Formula, Space group, Method, Remark, Mean electron effective mass [m_e]
Cd2GeSiP4, #82, DFT-LDA, -, 0.23
Ba3SrPd4Te4, #5, optB88-vdW, -, 0.20
Ba3As2O2Se6, #164, revTPSS, -, 0.29
In2TeS4, #12, r²SCAN+D3(BJ), -, 0.34
InGaAl4Sb6, #8, GAM, doubtful: the gap is so narrow that the bands may be inverted, 0.03
LuCl2Br, #12, TASK, -, 1.06
W2Mo3Se10, #8, r²SCAN+D3(BJ), doubtful, 0.60
Sr3MgC8, #8, BEEF-vdW, -, 0.64